Simulation summary

| crystal | space group | theory | calculated E$_g$^dir [eV] |
|---|---|---|---|
| Sr2(CO3)(SO3) | Pm | HSE06 | 6.59 |